DFT results

| crystal | symmetry | case | method | Bader charge of Fe [e] | magnetic moment of Fe [μB] | relaxation volume [Å³] | shortest Fe-Si distance [Å] | shortest Fe-W distance [Å] |
|---|---|---|---|---|---|---|---|---|
| WSi2 | I4/mmm, no. 139 | Fe_i | r2SCAN | -2.12 | 0.98 | 17.7 | 2.05 | 2.59 |